Calculations on the Al adatom on Al/Sc-terminated L12 Al3Sc(211) (ideal cut, lowest-energy termination) with RPBE + transition-state theory with r2SCAN vibrations (remark: the same calculation in r2SCAN missed its lab check on pure metals' adatoms) yield a base-10 logarithm of the defect diffusion coefficient (cm²/s) parallel to [01-1] at 300 °C of -6.8, a log10 of the mass-transfer surface diffusivity δs·Ds in cm^3/s along [01-1] at 100 °C, stoichiometric composition of -20.8, a log10 of the mass-transfer surface diffusivity δs·Ds in cm^3/s along [01-1] at 300 °C, stoichiometric composition of -16.6 and a log10 of the mass-transfer surface diffusivity δs·Ds in cm^3/s along [01-1] at 400 °C, stoichiometric composition of -15.5.